Task: estimate the r²SCAN+rVV10 result for SrMgSbCl [R-3m].
Answer: elastic shear modulus 24 GPa and Young's modulus 59 GPa

Q: What does r²SCANh give for Ca7Y5Os4O24 [P1]?
A: The largest site-resolved magnetic moment is 1.43 Bohr magnetons, the saturation magnetization is 0.02 T and the magnetic energy difference ΔE = E_other − E_FM (lowest-energy other order) is -15 meV per magnetic atom.